Computed values

GGA-PBEsol run on tetragonal Ga₅P₄As [I4̄, #82] finished: bulk modulus B0 = 82 GPa
PBE+D3(BJ) run on trigonal Mo₂SSe₃ [P3̄m1, #164] finished: bulk modulus B0 = 57 GPa